Crystal  Space group  System  Functional  Remark  Result  measured
CrCoPd6  P4/mmm  -  optB86b-vdW  not the ground state  average DOS within approximately ±0.2 eV of the Fermi level 1.778 states/eV per atom; spin polarization around the Fermi energy -6.91 %; largest local magnetic moment (spin contribution) 2.831 μ_B  -
MgZn6S6Se  R3m  -2% equibiaxial strain in (0001)  r2SCAN meta-GGA  -  calculated minimum vertical band gap 2.183 eV  -
SnGeBi4Te8  Cm  uniaxial strain ε = +3% along [010]  r²SCAN+D3(BJ)  -  calculated minimum vertical band gap 0.245 eV  -
Hg2Cd2S2TeSe  Cm  Cm site ordering  r2SCAN meta-GGA  -  calculated band-gap energy 0.00 eV  -
Ca2TiO3F2  P4/nmm  -  SevenNet-l3i5 (machine-learned potential)  -  volume per atom 13.1 A^3/atom  -
Cd3Be5S4Se4  P3m1  -  r²SCAN+D4  -  conduction-band effective mass 0.30 m_e  -
TiNb2Sn  P42/mmc  -  HISS  -  volume per atom 18.1 A^3/atom  -
AuSb3O6  P2/m  -  TM  -  heat of formation -0.99 eV/atom  -
In2CO  R-3m  -  PET-MAD-S 1.6 (machine-learned potential)  -  volume per atom 14.8 A^3/atom  -
C2H8N2  P21/c  at 2 GPa  TASK  doubtful  hole effective mass m_h* harmonically averaged over directions 1.159 m_e  -
RbFeO6I  P312  at 5 GPa  DFT (PBEsol)  doubtful: two programs disagree under PBEsol  spectral reflectance at 589 nm 25.24 %; extinction coefficient at 589 nm 0.304; index of refraction at 193 nm 1.531; extinction coefficient at 193 nm 0.957  -
Nb2Pt2Se5Te3  P3m1  -  rVV10  -  lowest optical phonon frequency at Γ (imaginary shown as negative) 17.79 cm^-1  -
stibnite antimony trisulfide  Pnma  -1.5% equibiaxial strain in (100)  Hartree-Fock  -  calculated band-gap energy 6.74 eV  unstrained Sb2S3 (orthorhombic, Pnma): band gap = 1.7 eV (300 K)
SiGe11  C222  -  DFT (PBEsol)  doubtful: the gap is so narrow that the bands may be inverted  conduction-band effective mass 0.01 m_e  -
Mg6Si2NF  Fm-3m  -  BLYP  -  volume per atom 16.6 A^3/atom  -
Ti2Sb2TeSe  Imm2  at 1 gigapascals  PBEsol+DMFT  -  largest persistent d-electron local moment in the paramagnet 0.078 μ_B; maximum equal-time d-shell moment 1.609 μ_B; quasiparticle mass enhancement factor m*/m_b 1.120  -
AlMo  I41/amd  -  r2SCAN meta-GGA  -  average DOS within approximately ±0.4 eV of the Fermi level 0.328 states/eV per atom; energy relative to the C2/m phase -70.04 meV atom⁻¹  -
Ti4CoCu  P4/mmm  -0.5% biaxial strain in the (110) plane  SCAN+rVV10  -  average DOS within approximately ±0.2 eV of the Fermi level 0.578 states/eV per atom; spin polarization around the Fermi energy -1.15 %; largest local magnetic moment (spin contribution) 1.128 μ_B  -
LiNbO3-type zinc metagermanate  -  -  DD-RSH-CAM  -  calculated minimum vertical band gap 4.916 eV; median optical excitation energy 13.35 eV  -
FeTaTe3  P21/m  ferromagnetically ordered  r²SCAN+D3(BJ)  -  net magnetization 0.43 Bohr magnetons per atom  -
Zr4AgIn3  P4/mmm  -  SevenNet-0 (machine-learned potential)  without LO-TO splitting  highest Γ-point phonon frequency 163 cm^-1  -
Tc3Si2Te6  P-31c  -  PET-OMat-S (machine-learned potential)  without LO-TO splitting  highest Γ-point phonon frequency 390 cm^-1  -
Hf3Ru2Ni  P4/mmm  -  HSE06 hybrid DFT  -  calculated band-gap energy 0.00 eV  -
Ag12CuAu  Cmmm  uniaxial strain ε = +1% along [100]  EAM (force field)  -  E_strained − E_unstrained 0.261 meV atom⁻¹; σ_uniaxial (tensile > 0) 0.501 GPa  -